Calculated properties

Ba<sub>3</sub>SrPt<sub>2</sub>O<sub>9</sub> [P-3m1], Ca substitutional on Ba (9-fold site), 1 of 6 replaced
functional: GGA-PBEsol
density of states N(E) averaged over approximately E<sub>F</sub> ± 0.4 eV: 0.644 states/eV per atom

ZrPdSi [P31m], Ga substitutional on Si (next to 6 Pd and 3 Zr), 1 of 9 replaced
functional: HSEsol
density of states N(E) averaged over approximately E<sub>F</sub> ± 0.4 eV: 0.358 states/eV per atom

CaInGe [P6<sub>3</sub>/mmc], Ta substitutional on Ca (next to 6 Ge), 1 of 12 replaced
functional: HSE
density of states N(E) averaged over approximately E<sub>F</sub> ± 0.4 eV: 0.240 states/eV per atom

Y<sub>5</sub>Si<sub>3</sub> [Fmmm]
functional: optB88-vdW
density of states N(E) averaged over approximately E<sub>F</sub> ± 0.4 eV: 1.121 states/eV per atom

Sr<sub>2</sub>Ti<sub>2</sub>As<sub>2</sub>OF<sub>2</sub> [I4/mmm], Mn substitutional on Ti, 25% Mn-doped
functional: MVS
density of states N(E) averaged over approximately E<sub>F</sub> ± 0.4 eV: 0.247 states/eV per atom
degree of spin polarisation around E<sub>F</sub>: -18.74 %
net spin magnetic moment per cell: 4.59 μ_B
highest spin moment of any atom: 3.988 μ_B

MoRh2Al [P4/mmm], neutral Mo vacancy, 32-atom cell
functional: GGA-PBEsol
density of states N(E) averaged over approximately E<sub>F</sub> ± 0.4 eV: 0.527 states/eV per atom

Pt2Co2SiGe [P4mm], Ni substituting for Co, 12.5% Ni
functional: r²SCAN
density of states N(E) averaged over approximately E<sub>F</sub> ± 0.4 eV: 0.518 states/eV per atom
degree of spin polarisation around E<sub>F</sub>: -55.43 %
net spin magnetic moment per cell: 5.554 μ_B
highest spin moment of any atom: 1.427 μ_B

ScZrCoZn [F-43m], Hf substitutional on Zr, 25% Hf-doped
functional: r²SCAN
density of states N(E) averaged over approximately E<sub>F</sub> ± 0.4 eV: 0.695 states/eV per atom

Ti<sub>2</sub>PdSi<sub>2</sub> [P4/mbm], neutral Pd vacancy, 30-atom simulation cell
functional: SCAN
density of states N(E) averaged over approximately E<sub>F</sub> ± 0.4 eV: 0.598 states/eV per atom

VW<sub>3</sub>CN<sub>3</sub> [P3m1], neutral C vacancy, 32-atom simulation cell
functional: GGA-PBEsol
density of states N(E) averaged over approximately E<sub>F</sub> ± 0.4 eV: 0.450 states/eV per atom

cadmium(II) selenide [Fm-3m], Ru substitutional on Cd, 3.7% Ru-doped
functional: GGA-PBEsol
remark: doubtful: the moment doesn't fit the electron count, so bands are partly filled on this k-mesh
density of states N(E) averaged over approximately E<sub>F</sub> ± 0.4 eV: 0.231 states/eV per atom
degree of spin polarisation around E<sub>F</sub>: -9.93 %
net spin magnetic moment per cell: 0.839 μ_B
highest spin moment of any atom: 0.428 μ_B

NiGaSn [F-43m]
functional: vdW-DF3-opt2
density of states N(E) averaged over approximately E<sub>F</sub> ± 0.4 eV: 0.365 states/eV per atom

C54-titanium disilicide
functional: DFT-LDA
density of states N(E) averaged over approximately E<sub>F</sub> ± 0.4 eV: 0.370 states/eV per atom

hcp aluminium [P6<sub>3</sub>/mmc], substitutional Li dopant, 4.17% Li-doped
functional: LAK
density of states N(E) averaged over approximately E<sub>F</sub> ± 0.4 eV: 0.384 states/eV per atom

Mg<sub>2</sub>ScZn [F-43m], neutral antisite Sc on the Mg sublattice (next to 4 Mg and 4 Zn), 32-atom simulation cell
functional: r²SCAN+D3(BJ)
density of states N(E) averaged over approximately E<sub>F</sub> ± 0.4 eV: 0.442 states/eV per atom

V2Ni9Ga [P4/mmm]
functional: GAM
density of states N(E) averaged over approximately E<sub>F</sub> ± 0.4 eV: 0.977 states/eV per atom
degree of spin polarisation around E<sub>F</sub>: 23.03 %